α-PdCl<sub>2</sub> (110), reaction Pd* + NH3(g) → Pd(NH3)* at a top Pd atom (originally bonded to 4 Cl), 1.55 nm^2 surface supercell by HSE06-D3(BJ)//r²SCAN+rVV10 (remark: not checked against measurements) → reaction energy of the ligand's uptake -0.45 eV
β-ZrF4(-111), reaction Zr* + F* + Al(CH3)3(g) → Zr(CH3)* + AlF(CH3)2(g) at a top Zr atom (originally bonded to 6 F), 1.80 nm² cell by r²SCAN+rVV10 (remark: not checked against measurements) → reaction energy of the ligand's uptake 0.33 eV
clean amorphous Al<sub>2</sub>O<sub>3</sub> surface, reaction Al* + Hhfac(g) → Al(hfac)* + H* (on O) at a top Al atom (originally bonded to 3 O), 1.11 nm^2 surface supercell by HSE06-D3(BJ)//r²SCAN+rVV10 (remark: not checked against measurements; one patch of a glass that a learned potential made) → reaction energy of the ligand's uptake -2.91 eV
fluorinated β-Ga<sub>2</sub>O<sub>3</sub> (010) surface with an F coverage of 11.6 nm⁻², reaction Ga* + TMEDA(g) → Ga(TMEDA)* (TMEDA = tetramethylethylenediamine) at a top Ga atom (originally bonded to 3 F and 2 O), 1.37 nm^2 surface supercell by RPBE//r²SCAN+rVV10 (remark: not checked against measurements; the surface is metastable, as it has a lower form) → reaction energy of the ligand's uptake -0.25 eV
bare monoclinic HfO2(-111), reaction Hf(CH3COO)* + CH3COOH(g) → Hf(CH3COO)2* + H* (on O) at a top Hf atom (originally bonded to 6 O), 1.31 nm² cell by ωB97M-V//r²SCAN+rVV10 (remark: not checked against measurements; a state may be metastable) → reaction energy of the ligand's uptake -2.23 eV
HfF<sub>4</sub>(100) with one added HfF<sub>4</sub> unit, reaction Hf* + pyridine(g) → Hf(py)* (py = pyridine) at the added Hf atom (originally bonded to 6 F), 1.52 nm^2 surface supercell by ωB97M-V//r²SCAN+rVV10 (remark: not checked against measurements) → reaction energy of the ligand's uptake -1.77 eV
fluorinated rutile SnO<sub>2</sub> (110) facet with 9.3 × 10¹⁴ F atoms/cm², reaction SnH* + F* + H2(g) → SnH2* + HF(g) at a top Sn atom (originally bonded to 5 O and 1 F), 1.29 nm^2 surface supercell by r²SCAN+rVV10 (remark: not checked against measurements; a state may be metastable; sensitive to the slab's thickness) → reaction energy of the ligand's uptake 2.58 eV
amorphous SiO2 with 1.4 free OH per nm², reaction Si* + iPrOH(g) → Si(OiPr)* + H* (on O) at a top Si atom (originally bonded to 4 O), 1.45 nm² cell by r²SCAN+rVV10 (remark: not checked against measurements; one patch of a glass that a learned potential made; the site is in a strained three-membered ring; the surface is metastable, as it has a lower form) → reaction energy of the ligand's uptake -2.03 eV
CoCl<sub>2</sub>(10-14) slab, reaction Co(acac)* + Cl* + Hacac(g) → Co(acac)2* + HCl(g) at a top Co atom (originally bonded to 5 Cl), 1.49 nm^2 surface supercell by HSE06-D3(BJ)//r²SCAN+rVV10 (remark: not checked against measurements) → reaction energy of the ligand's uptake 0.35 eV
LaF<sub>3</sub>(0001) slab, reaction La(CO)* + CO(g) → La(CO)2* at a top La atom (originally bonded to 9 F), 1.33 nm^2 surface supercell by rev-vdW-DF2//r²SCAN+rVV10 (remark: not checked against measurements; a state may be metastable) → reaction energy of the ligand's uptake 2.39 eV
fivefold site on the (100) surface of ScF<sub>3</sub>, reaction Sc(CH3)* + F* + CH4(g) → Sc(CH3)2* + HF(g) at a top Sc atom (originally bonded to 5 F), 1.62 nm^2 surface supercell by rev-vdW-DF2//r²SCAN+rVV10 (remark: not checked against measurements; a state may be metastable) → reaction energy of the ligand's uptake 3.24 eV
a-AlOF, reaction Al* + F* + HBr(g) → AlBr* + HF(g) at a top Al atom (originally bonded to 4 F and 2 O), rebuilt surface structure, A<sub>cell</sub> = 1.39 nm² by rev-vdW-DF2//r²SCAN+rVV10 (remark: not checked against measurements; one site of one small amorphous model) → reaction energy of the ligand's uptake 0.26 eV